Computed values

crystal; case; theory; remark; log10(k/s⁻¹) from the adsorbed state at 250 °C
amorphous HfO2 with 6.7 OH per nm², carrying the product of Mo(cht)(CO)3 → Mo(cht)(CO)2* + CO; reaction Mo(cht)(CO)2* + H2 → MoH(cht)(CO)2* + H* (with that H on an atom that held the fragment, with further changes of bonds), 1.19 nm² cell, gas at 10 Pa; transition-state theory on optB88-vdW//r²SCAN+rVV10; "not checked against measurements; one patch of a glass that a learned potential made; other bonds change too; the precursor's own reaction is doubtful; the reference surface relaxed to a lower form; the saddle may be that of another motion; the surface rearranged as it relaxed; with estimated vibrations"; 2.6